DFT results

Compound; Symmetry; Case; Theory; Remark; Result
monoclinic CoFeLa2CGe2; Cm, no. 8; -; DFT-LDA; doubtful: it includes the strain energy of another functional's geometry; formation enthalpy -0.56 eV/atom
Zr6CuTe2; P-62m; (10-10) surface, 19.7 Å film; PET-OMat-S (machine-learned potential); -; surface formation energy 1.08 J m-2
L12 Cu3Pt; -; vanadium-for-platinum substitution, 1 in 8; r²SCAN; doubtful; net spin magnetic moment per cell 3.374 μB
ZnInPS; R3m; (11-20) surface, 8.0 Å film; HISS; -; CBM depth below vacuum 3.49 eV